orthorhombic Ru11Rh (Amm2, no. 38), biaxially strained by +1.2% in the (010) plane by PBEsol → V/N 14 Å³/atom
cubic In4CN3 (Pm-3m, no. 221) by PBEsol → V/N 13 Å³/atom
ZnIn2S4, two-dimensional structure, +1.5% uniaxial strain along the shortest lattice vector by LDA → energy difference ΔE with respect to the unstrained lattice 0.721 meV/atom, 2D uniaxial stress σ (positive in tension) 1.232 N/m
InS, sheet, -0.75% uniaxial strain in its plane, at right angles to a shortest lattice vector by TPSS → CBM effective mass 0.26 m_e
hexagonal CoAg2Cu (P-6m2, no. 187) by EAM (force field) (remark: without LO-TO splitting) → highest-frequency Γ mode without LO–TO splitting 229 cm^-1
BaSr2Zr3O9 (P-3m1) by rigid-ion Morse (force field) → K_0 181 GPa
orthorhombic ordered Mg0.75Hg0.25S0.25Te0.75 (Pmm2, no. 25), uniaxial strain ∥ [100]: -1% by PBEsol → CBM effective mass 0.15 m_e
GeSe, two-dimensional structure, uniaxial strain of -1% in the sheet plane, transverse to the shortest primitive vector by LDA → ionization potential (IP) 4.4 eV